Calculated properties

Ti5Fe4Co [P4/mmm] / r²SCAN with spin–orbit coupling / magnetic anisotropy constant: 0.040 MJ/m³ / magnetic anisotropy energy: 0.0065 meV per magnetic atom
MgVGe [P4/nmm] / r²SCAN with spin–orbit coupling / magnetic anisotropy constant: 0.0074 MJ/m³ / magnetic anisotropy energy: 0.0023 meV per magnetic atom
CoPt2Ti [P4/mmm] / r²SCAN with spin–orbit coupling / magnetic anisotropy constant: -0.33 MJ/m³ / magnetic anisotropy energy: -0.12 meV per magnetic atom
Ni4Rh [I4/mmm] / r²SCAN with spin–orbit coupling / magnetic anisotropy constant: 1.81 MJ/m³ / magnetic anisotropy energy: 0.13 meV per magnetic atom / magnetic anisotropy field: 5.5 T / magnetic hardness parameter: 1.82 / bound on the energy product: 137 kJ/m³
ScNbFe [Amm2] / r²SCAN with spin–orbit coupling / magnetic anisotropy constant: 0.040 MJ/m³ / magnetic anisotropy energy: 0.013 meV per magnetic atom
Ir5NiRu4 [P4/mmm] / r²SCAN with spin–orbit coupling / magnetic anisotropy constant: 0.33 MJ/m³ / magnetic anisotropy energy: 0.28 meV per magnetic atom
Fe4CuZn4 [I4/mmm] / r²SCAN with spin–orbit coupling / magnetic anisotropy constant: -1.15 MJ/m³ / magnetic anisotropy energy: -0.20 meV per magnetic atom
Ni2Pt [I41/amd] / r²SCAN with spin–orbit coupling / magnetic anisotropy constant: 0.38 MJ/m³ / magnetic anisotropy energy: 0.044 meV per magnetic atom / magnetic anisotropy field: 1.4 T / magnetic hardness parameter: 1.04 / bound on the energy product: 89 kJ/m³
potassium iron(III) pyrophosphate [P21/c] / r²SCAN with spin–orbit coupling / magnetic anisotropy constant: 0.033 MJ/m³ / magnetic anisotropy energy: 0.030 meV per magnetic atom
Al2CrRh4Sc [P4/mmm] / r²SCAN with spin–orbit coupling / magnetic anisotropy constant: 0.0075 MJ/m³ / magnetic anisotropy energy: 0.0053 meV per magnetic atom
CoRh5Zn4 [P4/mmm] / r²SCAN with spin–orbit coupling / magnetic anisotropy constant: -0.44 MJ/m³ / magnetic anisotropy energy: -0.37 meV per magnetic atom
Co3Al4 [R-3m] / r²SCAN with spin–orbit coupling / magnetic anisotropy constant: 0.049 MJ/m³ / magnetic anisotropy energy: 0.014 meV per magnetic atom
Ir2NiPd [R-3m] / r²SCAN with spin–orbit coupling / magnetic anisotropy constant: -0.61 MJ/m³ / magnetic anisotropy energy: -0.21 meV per magnetic atom
Ni2Pd3Pt2 [C2/m] / r²SCAN with spin–orbit coupling / magnetic anisotropy constant: 2.41 MJ/m³ / magnetic anisotropy energy: 0.74 meV per magnetic atom / magnetic anisotropy field: 14 T
Eu(NH3)2Br2 [C2/m] / r²SCAN with spin–orbit coupling / magnetic anisotropy constant: 0.31 MJ/m³ / magnetic anisotropy energy: 0.35 meV per magnetic atom
CoMn2Se4 [C2/m] / r²SCAN with spin–orbit coupling / magnetic anisotropy constant: 0.085 MJ/m³ / magnetic anisotropy energy: 0.023 meV per magnetic atom / magnetic anisotropy field: 0.27 T / magnetic hardness parameter: 0.41 / bound on the energy product: 112 kJ/m³
AlCoZr4 [P4/mcc] / r²SCAN with spin–orbit coupling / magnetic anisotropy constant: -0.14 MJ/m³ / magnetic anisotropy energy: -0.10 meV per magnetic atom
TiMn2AlC2 [P63/mmc] / r²SCAN with spin–orbit coupling / magnetic anisotropy constant: -0.89 MJ/m³ / magnetic anisotropy energy: -0.18 meV per magnetic atom
Ca3Co7B2 [R-3m] / r²SCAN with spin–orbit coupling / magnetic anisotropy constant: 0.098 MJ/m³ / magnetic anisotropy energy: 0.014 meV per magnetic atom
Co4CrMn3 [I4/mmm] / r²SCAN with spin–orbit coupling / magnetic anisotropy constant: -0.11 MJ/m³ / magnetic anisotropy energy: -0.0085 meV per magnetic atom
Co2RhSc4 [R-3m] / r²SCAN with spin–orbit coupling / magnetic anisotropy constant: 0.091 MJ/m³ / magnetic anisotropy energy: 0.035 meV per magnetic atom
CsMo(SO4)2 [P-3] / r²SCAN with spin–orbit coupling / magnetic anisotropy constant: -0.046 MJ/m³ / magnetic anisotropy energy: -0.054 meV per magnetic atom
Fe3MgPd12 [P4/mmm] / r²SCAN with spin–orbit coupling / magnetic anisotropy constant: -0.19 MJ/m³ / magnetic anisotropy energy: -0.094 meV per magnetic atom
Hf2ZrFe [Cmcm] / r²SCAN with spin–orbit coupling / magnetic anisotropy constant: 0.51 MJ/m³ / magnetic anisotropy energy: 0.25 meV per magnetic atom